When Si_Ga–V_Ga in β-Ga₂O₃ (charge -1, spin 1/2, on the Ga site with 4 O at a mean 1.84 Å and the Ga site with 4 O at a mean 1.84 Å, about Cs symmetry, nucleus: Ga with 4 O at 1.83 to 1.87 Å, 4.14 Å from the atom with the most spin, mean of 2 alike) is calculated with HSE (remark: this charge is never the stable one; the isotropic part lacks core polarization), the isotropic hyperfine parameter a(⁶⁹Ga) is -5.54 MHz and the axial hyperfine coupling constant b of ⁶⁹Ga (with A∥ = a + 2b) is 0.73 MHz.
We ran RPBE on H at the (202̄1)[12̄10] symmetric tilt grain boundary of hcp Ru (areal solute density 1/0.72 nm⁻²) (remark: only its sign in r2SCAN was checked against measurements) and found that its ΔW_sep per solute atom (Rice-Wang), solute at the most stable site of either fracture surface, negative for embrittlement is -0.70 eV.
We ran ωB97M-V//ωB97X-D3(BJ) on the gas-phase dissociative ionization e⁻ + AsCl2(OEt) → AsCl(OEt)⁺ + Cl + 2 e⁻ (remark: not checked against measurements) and found that its thermochemical onset at 0 K is 11.00 eV.
We ran optB88-vdW//rev-vdW-DF2 on the reaction Ni(acac)2* → Ni(CH3C(O)CHC(CH2)O)(acac)* + H* on Ni/Si-terminated NiSi(111) precovered with 2.6 Si per nm² (1.54 nm² cell, acac: acetylacetonate) (remark: the same calculation in rev-vdW-DF2 missed its lab check on clean surfaces' barriers; it binds differently on the clean surface) and found that its ΔΔE_TS (covered − clean, each vs. gas phase) is 1.47 eV.
When Dy:ZrO₂ in the antipolar Pbca phase, 6.25 cation% Dy, with compensating V_O on 1.56% of O sites (fully relaxed, single Zr₃₀Dy₂O₆₃ SQS) is calculated with r²SCAN (remark: not checked against measurements), the shortest axis of the pseudocubic unit cell is 5.063 angstrom, the intermediate edge length of the pseudocubic cell is 5.128 angstrom and the maximum pseudocubic lattice parameter is 5.283 angstrom.
When a Ga atom (bonded to 4 O; to 5 O without the defect; 2.39 Å from the defect) at an O vacancy (charge +2; the missing O was bonded to 2 In and 2 Ga; nearest metals In at 2.2 Å, Ga at 2.4 Å, In at 2.5 Å, Ga at 2.6 Å and Ga at 3.4 Å) in amorphous In-Ga-O with In:Ga = 3:1 is calculated with r²SCAN (remark: such values missed their lab check; a learned potential made the glass; includes a lasting rearrangement of the glass), the NQCC C_Q for Ga-71 is 34.2 MHz and the asymmetry ηQ of the quadrupole coupling tensor is 0.64.
We ran HSE06 ΔSCF on r²SCAN geometries on an In atom (neighbours O at 2.09, 2.12, 2.19, 2.21, 2.26 and 2.31 Å; nearest metal In at 3.16 Å; 2.73 Å from the defect) at interstitial H (charge +1; as a hydroxyl; nearest metals In at 2.5 Å, Ga at 2.6 Å, In at 2.7 Å, In at 2.7 Å and In at 2.8 Å) in a-InGaZnO (In:Ga:Zn = 3:1:1) (remark: not checked against measurements; a learned potential made the glass; without the cell's charged background, about 0.2 eV higher per unit of positive charge) and found that its core-electron binding energy shift ΔCEBE of In 3d from the In mean in the defect-free film is 0.08 eV.
We ran ωB97M-V//ωB97X-D3(BJ) on gaseous Rh(allyl) (name: (allyl)rhodium) (remark: more diffuse functions might bind the anion more) and found that its Rh 5s character of the excess-electron orbital in the relaxed anion is 68 %, its proportion of the added electron's orbital lying outside the occupied shells of the free atoms at the optimized anion geometry is 23 % and its r_rms (added-electron orbital, anion at its optimized geometry) is 3.1 angstrom.
We ran HSE06-D3(BJ)//r²SCAN+rVV10 on the reaction GeH4(g) → GeH3* + H* (dissociative adsorption) at facing atoms of two dimer rows (bare Si and bare Si) on clean Si(001)-2×1 (2.36 nm² cell) (remark: not checked against measurements) and found that its adsorption energy before reaction (negative if bound) is -0.61 eV.
When the point defect Mn_Ga in GaN (1×10^20 uncharged defects per cm³, each with 4 unpaired electrons) is calculated with HSE06 (partly with r²SCAN force constants) + T-matrix and Boltzmann transport (remark: the same calculation in r2SCAN missed its lab check; leaves out scattering by the defect's spin or reorientation; from a small supercell, whose images affect the defect strongly), the in-plane (⊥ c) lattice thermal conductivity at 300 K is 101 W/(m K) and the c-axis lattice thermal conductivity κL at 300 K is 89.3 W/(m K).
When Pd-for-Ta substitution in amorphous Ta₃₆Si₁₄N₅₀ (average over sites) is calculated with RPBE on r²SCAN geometries (remark: not checked against measurements; a learned potential made the glass; the glass settled further at some sites; only 1 site gave a value; sites were chosen for an easy hop of the host's atom), the migration barrier into a neighboring Ta vacancy is 0.25 eV.
We ran HSE on V_O–V_Zr in HfZrO₄ (Pc) (polar orthorhombic phase, Hf and Zr in alternate (001) planes, charge -3, spin 1/2, on the O site with 1 Hf and 2 Zr at a mean 2.11 Å, about C1 symmetry, nucleus: Zr with 6 O at 2.00 to 2.28 Å, with the most spin) and found that its Nf↑ − Nf↓ in the atom's PAW sphere is 0.001 electrons.